Computed values

compound; symmetry; functional; result
PbSi5Ge6; #21; r2SCAN; "density 4.781 g/cm3; mean distance to the closest neighbouring atom 2.428 Å; cell length a 5.659 Å; length of lattice vector b 16.98 Å; c-axis lattice parameter 5.662 Å; mean Pb-site bond distance (CN = 4) 2.636 Å"
CaPt2ZnGe; #129; HSE06; E_f -0.85 eV per atom
Mo3WTe8; #44; r2SCAN+rVV10; "cell length a 3.547 Å; length of lattice vector b 28.42 Å; c-axis lattice parameter 6.143 Å; density 8.007 g/cm3; mean distance to the closest neighbouring atom 2.724 Å; shortest center-to-vertex distance in the W coordination polyhedron 2.723 Å"
C12H8AuN5O3; #5; r2SCAN+D3(BJ)-ATM; theoretical energy gap 1.53 eV